With GGA-PBEsol, we obtain for Y3Cu2In3 in P-62m a bulk modulus B of 74 GPa. Calculations on VMn2Zn in P4/mmm with GGA-PBEsol (remark: doubtful) yield a bulk modulus B of 172 GPa. Calculations on Be2Ge2PAs3 in C2 with r²SCAN yield a bulk modulus B of 81 GPa. With PET-OMat-S (machine-learned potential), we obtain for FeCo6Pd in P3m1 a bulk modulus B of 158 GPa. Calculations on CaSc2Zn9 in C2/m with GGA-PBEsol yield a bulk modulus B of 83 GPa. With SOGGA, we obtain for AgSi2P3 in Cm a bulk modulus B of 98 GPa. Calculations on NiInSn in F-43m with GGA-PBEsol (remark: doubtful: the k-mesh, or the interpolation on it, may be too coarse) yield a bulk modulus B of 96 GPa. With GGA-PBEsol, we obtain for Co2AlSi in Fm-3m a bulk modulus B of 221 GPa. Calculations on PbCd3Se2S2 in Cm with r²SCAN yield a bulk modulus B of 37 GPa. With r²SCAN, we obtain for ZrMnZn2Cu2 in Imm2 a bulk modulus B of 124 GPa. Calculations on Cd5HgSe6 in P31m with GGA-PBEsol yield a bulk modulus B of 52 GPa. With LDA, we obtain for As3Se2SCl3 in R3 a bulk modulus B of 35 GPa. Calculations on Hf4Zr4CN in C2/m with r²SCAN yield a bulk modulus B of 127 GPa. Calculations on Pb2Sn8SeSTe8 in Cmmm with MACE-MPA-0 (machine-learned potential) yield a bulk modulus B of 38 GPa. Calculations on CGe3 in Pmmn with GFN1-xTB (tight binding) yield a bulk modulus B of 98 GPa. Calculations on La2ZnSi in P21/m with GGA-PBEsol yield a bulk modulus B of 53 GPa.